Simulation summary

Formula, Space group, experiment, Method, Result
trigonal CuSe, No. 164, "CuSe (P63/mmc): density 5.99 g/cm³ (298 K), cohesive energy 603 kJ/mol (heats of formation)", DFT (r2SCAN), density 6.02 g/cm3; formation energy with respect to competing phases -21 meV per atom; cohesive energy 3.42 eV per atom; electronic density of states at the Fermi level N(EF) 0.52 per eV per atom
Ta2C, P63mc, "Ta2C (phase not stated): density 15.1 g/cm³ (298 K, specific gravity relative to water)", DFT-PBEsol, density 15.14 g/cm3; formation energy with respect to competing phases 69 meV per atom; electronic density of states at the Fermi level N(EF) 0.34 per eV per atom
monoclinic Cr5MgMnTe8, No. 12, -, DFT (r2SCAN), density 6.01 g/cm3; formation energy with respect to competing phases 46 meV per atom; cohesive energy 3.20 eV per atom; electronic density of states at the Fermi level N(EF) 0.22 per eV per atom
rhombohedral BaCaGaO6Sb, No. 146, -, r²SCAN+rVV10, density 6.28 g/cm3; formation energy with respect to competing phases 66 meV per atom; cohesive energy 5.22 eV per atom
rhombohedral Ir2Se3Si3, No. 148, -, r²SCAN+rVV10, density 7.83 g/cm3; formation energy with respect to competing phases 0 meV per atom; cohesive energy 5.33 eV per atom
KPtAsS2, P21, -, rev-vdW-DF2, density 5.08 g/cm3; formation energy with respect to competing phases 17 meV per atom
orthorhombic BCu3S3, No. 62, -, r²SCAN+rVV10, density 4.56 g/cm3; formation energy with respect to competing phases 75 meV per atom; cohesive energy 4.28 eV per atom
monoclinic Ra3SeSi3Sn, No. 8, -, r²SCAN+rVV10, density 5.87 g/cm3; formation energy with respect to competing phases 20 meV per atom; cohesive energy 4.10 eV per atom